* 3C-SiC [F-43m], F on the C site, net spin 0 μB at charge +3 and 1 μB at charge +2: DD-r2SCAN (remark: such values missed their lab check) PL FWHM (0 K, electron capture, initial charge +3) 0.28 eV, spectral width of the emission at T = 0 K (h⁺ capture, initial q = +2) 0.32 eV
* alpha-Al2O3 [R-3c], Bi on Al's site, net spin 1 μB at charge -1 and 0 μB at charge -2: DFT-r2SCAN (remark: such values missed their lab check) spectral width of the emission at T = 0 K (h⁺ capture, initial q = -2) 0.67 eV
* diamond cubic Si [Fd-3m], C on Si's site next to interstitial Na, net spin 1 μB at charge 0 and 0 μB at charge -1: DD-r2SCAN (remark: one charge is never the lowest (negative U); the pair isn't bound at some charges; such values missed their lab check) PL FWHM (0 K, electron capture, initial charge 0) 0.10 eV, spectral width of the emission at T = 0 K (h⁺ capture, initial q = -1) 0.11 eV
* m-ZrO2, vanadium on the Zr site, net spin 1 μB at charge 0 and 2 μB at charge -1: DD-r2SCAN (remark: the host also self-traps holes; such values missed their lab check) spectral width of the emission at T = 0 K (h⁺ capture, initial q = -1) 0.47 eV
* monoclinic HfO2 [P21/c], pair made of Si on the Hf site and C on the O site, on the O site with 4 Hf neighbours at a mean 2.20 Å, net spin 1 μB at charge +1 and 0 μB at charge 0: HISS (remark: it has rearranged away from the named sites; one charge is never the lowest (negative U); such values missed their lab check) PL FWHM (0 K, electron capture, initial charge +1) 0.53 eV